First-principles data

We ran PBE on the AlTaO4(110) surface (space group C2/m, no. 12) (10.9 Å film) and found that its electron affinity (EA) is 3.23 eV.

When the FeAlF5(100) surface (space group Immm, no. 71) (3.6 Å film) is calculated with vdW-DF-C09, the maximum spin magnetic moment on a single atom is 3.655 μ_B.

We ran HSE06+D4 on a copper-for-magnesium substitution (site 2 of 2) in MgZn3O4 (space group Cm, no. 8) (1 in 4) and found that its calculated highest occupied to lowest unoccupied eigenvalue gap is 2.637 eV, its total magnetic moment per cell is 1 μ_B and its maximum spin magnetic moment on a single atom is 0.776 μ_B.

We ran PBE on CoNiAl2 (space group P4/mmm, no. 123) and found that its atomic volume is 11.9 Å³ per atom.